First-principles data

With r2SCAN, we obtain for O$_{5}$SiW in C2/c, no. 15 a directionally averaged hole effective mass (harmonic mean) of 3.228 m_e.

As measured, unstrained Co2MnSi (L21, Fm-3m) has an ordered moment of 3.6 μB (for Mn). Calculations on Heusler Co$_{2}$MnSi in Fm$\bar{3}$m, no. 225 (under biaxial strain of +1% in the (001) plane, other dimensions fixed) with LDA yield a density of states within about 0.2 eV of the Fermi energy of 0.346 states/eV per atom, a ⟨v$_{F}$⟩ of 4.597 10⁵ m/s, a spin polarization P close to the Fermi level of 80.96 % and a highest spin moment of any atom of 2.834 Bohr magnetons.

With r2SCAN+rVV10, we obtain for Ge$_{3}$Ni$_{4}$Ti in Im$\bar{3}$m, no. 229 a ΔE$_{f}$ of -0.23 eV atom⁻¹.

Calculations on Ta₂CrFe in Fm3̄m (+2% biaxial strain in the (001) plane) with r2SCAN (remark: without LO-TO splitting) yield a highest-frequency Γ mode without LO–TO splitting of 304 1/cm.